Simulation summary

Cs2CuAuI6 (I4/mmm) / hybrid DFT (HSE06) / calculated smallest direct gap: 1.613 eV
monoclinic CdZnGe2O6 (C2/c), (001) facet, 10.6 Å film / hybrid DFT (HSE06) / electron affinity: 4.5 eV
Hf2V3Fe (R-3m), neutral Hf-on-Fe antisite, 24-atom cell / DFT (r2SCAN) / mean outward shift of the defect site's first shell of neighbours: 0.176 Å / largest shift of a host atom: 0.181 Å
tetragonal V8Pt (I4/mmm) / PET-OMat-S (machine-learned potential) / bulk modulus: 190 GPa